DFT results

At the r2SCAN+U level, LiMg2NiO4 (space group C2/m) shows a net magnetic moment μ of 0.00 μB per atom.